DFT results

crystal  symmetry  system  functional  result
C4H3N3  Pc  +1.5% uniaxial strain along [001]  HSE06+D3  longest distance from H to its first shell of neighbours 1.077 Å; mean transverse strain -0.508 %
ordered RbI1.5Br0.5  C2/m, #12  keeping the K2I3Br lattice  DFT-PBEsol  electron effective mass 0.62 electron masses
Mo2Al2C  P63/mmc  on the lattice of Mo2Ga2C  DFT-r2SCAN  mean distance to the nearest neighbour 2.278 Å; mean distance from the Al site to its 10 nearest neighbours 2.899 Å
Ni1 Os2 Pd1 Sn4 Ta4  I-4, #82  -1.5% (001) biaxial strain  r2SCAN+rVV10  calculated smallest direct gap 1.015 eV
InGa4Sb5  Imm2  -  GW (G0W0@r2SCAN)  calculated smallest direct gap 0.743 eV
Cl4 Cs1 Cu2 Tl1  I222, #23  -  DFT-PBEsol  volume 29.5 Å³ per atom
Ag5 Pd4  C2/m, #12  -  DFT-r2SCAN  formation energy -0.07 eV per atom
Ca2 Cl3 Cs2 F1 H2  Cmcm, #63  -  TM  electron effective mass 0.59 electron masses